Simulation summary

| formula | case | functional | V per cation [Å3] | lattice parameter ratio c/a |
|---|---|---|---|---|
| layered hexagonal (held flat) Zn0.67Mg0.33O with uncompensated vacancies on 2.08% of the O sites | stress-free, one quasi-random Zn32Mg16O47 cell | r²SCAN+rVV10 | 22.08 | 1.264 |